Compound	Space group	System	Functional	Result
HfSnO$_4$ (hafnium tin oxide)	Pmma	-4.5% biaxial strain in the (100) plane	r2SCAN+D3(BJ)-ATM	calculated E$_{gap}$ 3.85 eV
intermetallic Fe$_2$PtNi$_5$	P4/mmm	+1% uniaxial strain along [001], other dimensions held	DFT (PBE)	net magnetic moment μ 1.20 μ_B/atom